Simulation summary

(-111) facet of HfF$_4$, reaction Hf(Me2amd)3* + F* → Hf vacancy + HfF(Me2amd)3(g) (Me2amd = N,N'-dimethylacetamidinate) at a top Hf atom (originally bonded to 6 F), 1.78 nm² cell by ωB97M-V//r2SCAN+rVV10 (remark: not checked against measurements; a state may be metastable) => desorption energy of the volatile etch product 3.55 eV